Simulation summary

Cs2CaMgSb2 [No. 115], at the lattice parameters of Cs2CaMgBi2
functional: r2SCAN0
computed band gap: 2.50 eV

TiCoAl [No. 107]
functional: MACE-MPA-0 (machine-learned potential)
volume: 13.9 Å³/atom

TiMoC [No. 166]
functional: DFT (PBEsol)
lowest optical phonon at the zone centre (negative if imaginary): 60.33 cm⁻¹

ZnPdCuSn [No. 119]
functional: MACE-MPA-0 (machine-learned potential)
lowest optical phonon at the zone centre (negative if imaginary): 82.65 cm⁻¹

Pt2Zn2Si [No. 164]
functional: SevenNet-0 (machine-learned potential)
shear modulus (Hill average): 25.16 GPa
Young's modulus (Hill average): 71.48 GPa
elastic constant C11: 191.2 GPa
elastic constant C12: 147.1 GPa
elastic constant C13: 131.8 GPa
elastic constant C33: 161.5 GPa

CoSi (cobalt monosilicide) [No. 62], [010] axis strained by +1%, remaining dimensions unchanged
functional: DFT (PBEsol)
lowest optical phonon at the zone centre (negative if imaginary): 144.0 cm⁻¹

K2In2SiGe3O12 [No. 1]
functional: DFT (PBEsol)
shear modulus (Hill average): 46.88 GPa
Young's modulus (Hill average): 120.4 GPa
highest zone-centre vibration of the computed cell: 956.1 cm⁻¹
energy of mixing from KInGe2O6 and KInSi2O6 in the C2/c structure: 2.625 meV/atom
Poisson's ratio (Hill average): 0.284
longitudinal speed of sound in a polycrystal: 5.748 km/s

Rb2Na2ZrS3Se [P1], on the lattice of Cs2Na2ZrS3Se
functional: HSE06 hybrid DFT
computed band gap: 3.66 eV